crystal	system	theory	net spin on all the Al atoms [electrons]	net spin on all the Be atoms [electrons]	net spin on all the N atoms [electrons]
2H-aluminum nitride	defect pair of a Be-for-Al substitution and a N vacancy defect (BeAl–VN), charge state -1, total spin 1/2, point group approx. Cs	r²SCAN on HSE06 geometries	0.71	0.00	0.29